Computed values

MACE-MPA-0+D3(BJ) (machine-learned potential) run on HfTi3O8 [Immm], neutral Ti vacancy (site 1 of 2), 36-atom cell, from the pure elements finished: formation enthalpy = 14.5 eV